* H_i near the HfO2/InAs(001) interface with In termination, 1.8 Å into the InAs from interface 1, the upper cation-terminated (001) face of InAs against HfO2, bonded to 1 O at charge +1, bonded to 1 In at charge -1: HSE06 (remark: one site in one model; this method missed its lab check) a_iso (115In, atom with the most spin, q = 0) 5980.2 MHz